α-cristobalite SiO2(101) surface with 4.9 single silanol groups/nm², reaction O-SiH2(SiH3)* + H2O → O-SiH2(OH)* + SiH4 (co-reactant's ligand exchange; following O-H* + Si3H8 → O-SiH2(SiH3)* + SiH4; the grafted Si is bonded to one O of the surface), 1.63 nm² cell; transition-state theory on HSE06-D3(BJ)//r2SCAN+rVV10 with a ωB97M-V cluster correction (remark: r2SCAN+rVV10 missed its lab check on barriers); log10 of the rate constant of crossing the barrier in s⁻¹ (from the adsorbed state, 300 °C) -1.9; log10 of the rate constant of crossing the barrier in s⁻¹ (from the adsorbed state, 400 °C) 0.1